Ge2N8SiSn3 (#8), neutral Ge-on-Sn antisite (4-fold site), 28-atom cell, from the pure elements; GGA-PBEsol; defect formation enthalpy ΔH_f -0.24 eV
VMnNi14 (P4/mmm), neutral V-on-Ni antisite (site 5 of 5), 32-atom cell, from the pure elements; r²SCAN (remark: doubtful); defect formation enthalpy ΔH_f -0.20 eV
Ni7Sn (Fm-3m), neutral N interstitial, 32-atom cell, Sn-rich; OFR2 (remark: doubtful: it includes the strain energy of another functional's geometry); defect formation enthalpy ΔH_f -0.29 eV
Hf3Se8Ta (#164), neutral Hf-site vacancy (site 2 of 2), 36-atom cell, from the pure elements; rVV10; defect formation enthalpy ΔH_f 6.61 eV